Calculations on the initial uptake of bis(ethylcyclopentadienyl)ruthenium after the inhibitor acetylacetone (enol) (100 Pa; a full layer wherever it stays) on bare Mo(110) versus methylated amorphous SiO2 (SiOCH model) with 2.8 Si-CH3 per nm² and 1.4 OH per nm² (precursor at 10 Pa) with transition-state theory on rev-vdW-DF2//r²SCAN+rVV10 (no better than guessing on published processes) (remark: this method missed its lab check on sticking probabilities; first steps on ideal surfaces, not a film's selectivity; one patch of a glass that a learned potential made; the slab may have a lower form; this approach missed its lab check on selectivity; uptake on Mo(110) may be too high; uptake on SiOCH may be too high) yield a log10 of the Mo(110)/SiOCH uptake rate ratio at 250 °C of -6.0 and a log10 of the Mo(110)/SiOCH uptake rate ratio at 350 °C of -5.7.